First-principles data

According to HISS, interstitial H near the interface of SiO2 on the polar faces of 4H-SiC (model 3) (2.4 Å into the amorphous SiO2 from interface 2, the C face, (000-1), of 4H-SiC against SiO2, bonded to 1 O at charge +1, bonded to 1 O at charge -1) (remark: one site in one model; shallow levels aren't counted; includes a wider rearrangement of the stack; its rebonding leaves an atom further out short of a bond; involves a charge that breaks a bond of the interface's own; the H stays a proton, with its electrons on the stack's own atoms; its depth differs with its charge) has a trap charge state in equilibrium with EF at Ev of 4H-SiC of 1 e and a stable charge q for a Fermi energy at the 4H-SiC conduction-band edge of -1 e.